crystal & space group & system & theory & result \\
\hline
Ag2Te3 & Immm & (001) surface, 5.0 Å film & MS-B86bl & calculated energy gap 0.0 eV \\
Cd2Zn3S4Se & I-4m2 & - & DFT-HSE06 & calculated minimum vertical band gap 2.518 eV \\
tetragonal CaNi4Sn2 (1 0 1) surface & I4/mcm, no. 140 & 8.1-Å-thick slab & HSEsol & calculated energy gap 0.0 eV \\
Pd2InAl & P4/mmm & (110) surface, 17.3 Å film & HISS & electronic DOS in a window of about ±0.2 eV centered on the Fermi energy 0.256 states/eV per atom \\